Simulation summary

Mg3N2 (P63/mmc), +1% biaxial strain in the (0001) plane; DFT-PBEsol; mean atomic volume 12.8 Å³ per atom
Al7As5Sb2 (R3m); DFT (r2SCAN); mean atomic volume 24.7 Å³ per atom